Q: What does PBEsol give for BaCa3Ge4O12 in Pm (-3.6% biaxial strain in (100), no Poisson relaxation)?
A: The mean in-plane stress σ∥ (positive = tensile) is -18.04 GPa.

Q: What does r2SCAN give for ScInGaAlSe6 in R3?
A: The elastic-constant Debye temperature TD is 214.4 K.